## hydroxylated wurtzite ZnO(0001) with a bridging OH density of 5.6 × 10¹⁴ cm⁻², surface Zn atom (bonded to 4 O; 1.3 Å below the adsorbate-free surface's top heavy atom; one of 2 alike) beside reacted HF (split into F (on Zn) and H (on O)), at a coverage of 0.92/nm²
r2SCAN ΔSCF on r2SCAN+rVV10 geometries results
remark: its lab check passed, but had no case like this; the slab has an unscreened polarization field; the slab's own field lowers the top's lines by roughly 0.2 eV against the substrate's; its calibration, in a metal, may not carry over; other products may be lower
core-level Zn 2p3/2 binding energy (from the vacuum level of the adsorbate-free surface, calibrated to one measured line): 1024.72 eV

## am-InGaZnO₄ with a surface OH concentration of 6.9 per nm², Zn atom (in HOZn; bonded to O, and to 3 O of the surface) of the adsorbed product of the step O-ZnEt* + H2O → O-Zn(OH)* + C2H6 (earlier: ZnEt2 binds at O-H and loses Et as C2H6), at a coverage of 0.86/nm²
HSE06 ΔSCF on r2SCAN+rVV10 geometries results
remark: its lab check passed, but had no case like this; one small patch, and a learned potential made the glass; the surface is metastable, as it has a lower form; its calibration, in a metal, may not carry over; the product may have lower forms
core-level Zn 2p3/2 binding energy (from the vacuum level of the adsorbate-free surface, calibrated to one measured line): 1026.98 eV